{"formula": "amorphous multicomponent oxide with In, Ga and Zn cations in a mole ratio of 2:1:1", "case": "O atom (bonded to 1 In, 1 Ga and 2 Zn; 3.00 Å from the defect) at an O vacancy with one H 2.3 Å away (charge -1; as H on metal; the missing O was bonded to 1 In, 1 Ga and 1 Zn; the metals nearest to the vacant site are Ga at 1.6 Å, In at 1.8 Å, Zn at 2.6 Å, Zn at 2.9 Å and Ga at 3.4 Å)", "xc": "LAK on r2SCAN geometries", "remark": "such values missed their lab check; a learned potential made the glass; metals trap two of the electrons, and in HSE06 such forms are almost never as stable as charge +1; the sign means little, as η is near 1", "quadrupole coupling C_Q of ¹⁷O [MHz]": -2.62}
{"formula": "Sc(N(CH3)2)3 adsorbed on Al/Sc-terminated Al3Sc(111) precovered with 10.3 H per nm²", "case": "2.03 nm² cell", "xc": "rev-vdW-DF2", "remark": "the surface itself rearranges", "shortest bond from adsorbate Sc to surface Al [Å]": 2.90, "shortest bond from adsorbate Sc to surface Sc [Å]": 3.40, "shortest bond from adsorbate N to surface Sc [Å]": 2.26, "longest Sc-N bond length within the adsorbate [Å]": 2.26, "longest C-N bond length within the adsorbate [Å]": 1.48, "Sc-C bond length within the adsorbate [Å]": 2.74}
{"formula": "interstitial O atom in the vicinity of the a-Al2O3/a-InGaZn4O7 interface", "case": "amorphous Al2O3 layer, 4.4 Å away from interface 1, bonded to 3 aluminum atom(s) when the charge is +2 and 4 when it is -2", "xc": "DFT-HSE06", "remark": "one site in one model; the glass itself may hold the carrier; includes a wider rearrangement of the stack; the defect moves or rebonds away from this site; not converged with the cell's size; its depth differs with its charge; this method missed its lab check", "transition level above valence band of amorphous InGaZn4O7 (+2/+1) [eV]": 0.43, "transition level below conduction band of amorphous InGaZn4O7 (+2/+1) [eV]": 2.04, "transition level above valence band of amorphous Al2O3 (+2/+1) [eV]": 0.40, "transition level below conduction band of amorphous Al2O3 (+2/+1) [eV]": 5.04}
{"formula": "Pd in place of one Al atom 2.2 Å below the Al/Rh-terminated RhAl(110) surface", "xc": "r2SCAN+rVV10 on rescaled rev-vdW-DF2 geometries", "remark": "the same calculation in rev-vdW-DF2 missed its lab check on pure metals", "substitution energy (Pd taken from solid Pd, Al returned to solid Al) [eV]": 2.92, "segregation energy (from the like site 4.3 Å deep, negative if this site is favored) [eV]": 0.13}